Simulation summary

InRh$_{4}$Y$_{3}$ in P4/mmm, No. 123 | DFT (r2SCAN) | volume: 18.9 Å³/atom
Au$_{6}$Ti$_{2}$Hf in C2/m, No. 12 | DFT (r2SCAN) | sizes of spin moments (with spin-orbit coupling, Ti): 0.63 μB
Sc3IrPd2 in Cmmm | DFT (r2SCAN) | reflectance (450 nm): 28 % | reflectance (550 nm): 45 % | reflectance (633 nm): 53 % | reflectance (650 nm): 55 %
Zn$_{2}$Eu$_{2}$P$_{3}$ in C2/m, No. 12 | DFT (r2SCAN) | permittivity at 633 nm (ε1): 12 | permittivity at 633 nm (ε2): 4.9
LaPrO₂Br₂ in P4mm | r²SCAN+rVV10 | hole mass (in the ab plane): 1.4 m_e | hole mass (along c): 1.4 m_e
C24H38Cu4I6N4O4 in P-1 | r²SCAN+rVV10 | mean Bader charge (N): -1.19 e | mean Bader charge (H): 0.09 e | mean Bader charge (Cu): 0.40 e | mean Bader charge (C): 0.30 e | mean Bader charge (O): -1.13 e | mean Bader charge (I): -0.51 e
PtSrN in P4$_{2}$/mmc, No. 131 | DFT (r2SCAN) | interband ε2 (3 eV): 3.5 | interband ε2 (5 eV): 3.8
C$_{6}$H$_{11}$Cl$_{5}$OZr in P-1, No. 2 | r²SCAN+rVV10 shifted to the HSE06 gap | refractive index at 589 nm (at 46° from a): 1.72 | refractive index at 589 nm (at 27° from c): 1.76 | refractive index at 589 nm (at 41° from b): 1.80